crystal & space group & case & theory & result \\
\hline
MgNSc2 & P63/mmc & - & r2SCAN meta-GGA & formation energy per atom -1.07 eV/atom \\
NbMo2O6 & P42/mnm & (110) surface & r2SCAN meta-GGA & E_surf 1.07 J/m² \\